Calculated properties

formula & system & theory & remark & result \\
\hline
uncovered (110) face of molybdenum & P atom (bonded to 3 O and C) of intact adsorbed BuPO3H2, coverage 0.65 × 10¹⁴ cm⁻² & RPBE ΔSCF on r2SCAN+rVV10 geometries & not checked against measurements & core-level P 2p3/2 binding-energy shift (relative to P bonded to 3 O and C in gaseous BuPO3H2, after adding the adsorbate-free surface's work function) -0.33 eV \\
bare Ge(100), with buckled dimers (p(2×2)) & P atom (in Cl2P; bonded to 2 Cl, and to Ge of the surface) of reacted PCl3 (split into Cl2P (on Ge) and Cl (on Ge)), coverage 0.78 per nm² & PBEsol ΔSCF on r2SCAN+rVV10 geometries & not checked against measurements; other products may be lower; less sure, as electrons probably drifted into a level that the hole pulls down & shift in P 2p3/2 core ionisation energy relative to phosphorus attached to 3 Cl in PCl$_3$ gas -3.75 eV \\